Q: What does PBE give for InCd$_2$C [Cmcm, orthorhombic]?
A: The frequency of the lowest Γ-point optical mode (negative values denote imaginary frequencies) is -42.87 cm⁻¹.

Task: estimate the LDA result for TaNb$_2$VC$_4$ [R3m, rhombohedral].
Answer: DOS within ~0.2 eV of E$_F$ 0.405 states/eV per atom

Q: What does rigid-ion Morse (force field) give for GeSi$_2$O$_6$ [C222, orthorhombic] (at p = 9 GPa)?
A: The V/N is 14.0 Å3/atom.

Q: What does PBEsol give for Ru2FeSn [Fm-3m] (+2.4% biaxial strain in the (001) plane, other dimensions held)?
A: The ⟨d$_{NN}$⟩ is 2.705 Å, the d$_{min}$(Ru–first shell) is 2.705 Å and the longest Ru bond length in the first coordination shell is 2.705 Å.

Task: estimate the rigid-ion Morse (force field) result for SnGeTi2O8 [Pmmm] (+1.6% uniaxial strain along [001]).
Answer: V/N 10.7 Å3/atom

Task: estimate the GLLB-SC result for a 2D form of In$_6$Se$_5$S.
Answer: harmonic average of the effective mass of holes over crystal directions 4.276 m0

Task: estimate the PBE result for AgYO$_2$ [P$\bar{6}$m2, hexagonal] (initialized in the P3m1 phase) (remark: doubtful).
Answer: DOS within ~0.2 eV of E$_F$ 0.112 states/eV per atom

Q: What does LDA give for MnFe2 [P-3m1] (+1.5% biaxial strain in the (0001) plane, other dimensions held)?
A: The calculated band gap is 0.00 eV.